Calculated properties

r²SCAN predicts that rhombohedral Al10TiTa (space group No. 148) (-1.5% biaxial strain in the (11-20) plane) has a density of states within about 0.4 eV of the Fermi energy of 0.410 states/eV per atom, an E_strain of 5.697 meV atom⁻¹ and a mean in-plane stress (negative in compression) of -3.921 GPa. LAK gives triclinic BiPb4SbBr2 (space group No. 2) a density of states within about 0.4 eV of the Fermi energy of 0.220 states/eV per atom. HSE06+D3(BJ) predicts that trigonal Zr4S5Se2Te (space group No. 156) (remark: doubtful: the average over energy may be far from the value at the Fermi level itself, and can even change the other way) has a density of states within about 0.4 eV of the Fermi energy of 0.272 states/eV per atom. rev-vdW-DF2 gives V2Pt3S4Se6 (space group P3m1) a density of states within about 0.4 eV of the Fermi energy of 0.488 states/eV per atom, a spin polarisation in the vicinity of the Fermi level of 64.71 % and a largest atomic spin magnetic moment of 1.328 Bohr magnetons. GGA-PBEsol predicts that monoclinic Y6P3As2Bi (space group No. 12) has a density of states within about 0.4 eV of the Fermi energy of 0.155 states/eV per atom. GGA-PBEsol predicts that Hf2RuAl3 (space group P63/mmc) has a density of states within about 0.4 eV of the Fermi energy of 0.756 states/eV per atom, a Voigt–Reuss–Hill shear modulus of 93.30 GPa, a VRH Young's modulus of 232.6 GPa, an elastic tensor component C11 of 257.7 GPa, an elastic tensor component C12 of 97.49 GPa and an elastic tensor component C13 of 95.05 GPa. rVV10 predicts that Co3Ru4Cu5 (space group P3m1) has a density of states within about 0.4 eV of the Fermi energy of 0.876 states/eV per atom, a spin polarisation in the vicinity of the Fermi level of -25.52 % and a largest atomic spin magnetic moment of 1.653 Bohr magnetons. mBEEF predicts that hexagonal Sc3As2Se (space group No. 194) (+3% uniaxial strain along [0001], other dimensions held) has a density of states within about 0.4 eV of the Fermi energy of 0.346 states/eV per atom. rVV10 gives monoclinic C6H8N2Te2 (space group No. 14) (at 4.5 GPa) a density of states within about 0.4 eV of the Fermi energy of 0.098 states/eV per atom. HSEsol predicts that orthorhombic Sc6AsS4 (space group No. 63) has a density of states within about 0.4 eV of the Fermi energy of 0.452 states/eV per atom. rVV10 predicts that trigonal Sn4VS6Se4 (space group No. 156) has a density of states within about 0.4 eV of the Fermi energy of 0.281 states/eV per atom, a spin polarisation in the vicinity of the Fermi level of 61.46 % and a largest atomic spin magnetic moment of 1.382 Bohr magnetons. HSE predicts that orthorhombic CoNb15 (space group No. 65) (-0.8% uniaxial strain along [010]) has a density of states within about 0.4 eV of the Fermi energy of 0.972 states/eV per atom. LDA gives orthorhombic CrAsSiO (space group No. 59) (spins up-down-up-down) (remark: doubtful) a density of states within about 0.4 eV of the Fermi energy of 0.321 states/eV per atom. rev-vdW-DF2 gives trigonal Pt2Sn3Se10 (space group No. 164) (+2% biaxial strain in the (0001) plane) a density of states within about 0.4 eV of the Fermi energy of 0.225 states/eV per atom, an E_strain of 7.171 meV atom⁻¹ and a mean in-plane stress (negative in compression) of 2.360 GPa. HSE predicts that Ni2GeS4 (space group Fd-3m) (+3% biaxial strain in the (001) plane, other dimensions held) has a density of states within about 0.4 eV of the Fermi energy of 0.537 states/eV per atom, an E_strain of 10.74 meV atom⁻¹ and a mean in-plane stress (negative in compression) of 3.037 GPa. r²SCAN gives orthorhombic Al8Cu3NiRu4 (space group No. 38) (+0.5% biaxial strain in the (010) plane) a density of states within about 0.4 eV of the Fermi energy of 0.319 states/eV per atom, an E_strain of 0.567 meV atom⁻¹ and a mean in-plane stress (negative in compression) of 1.523 GPa.